First-principles data

## tetragonal iron trigallide [No. 136], rhenium dopant on a gallium site (Re$_\text{Ga}$) (3-fold site), 1 of 24 replaced
DFT-LDA results
remark: doubtful
total spin magnetic moment of the cell: 0.222 Bohr magnetons
largest on-site spin moment: 0.046 Bohr magnetons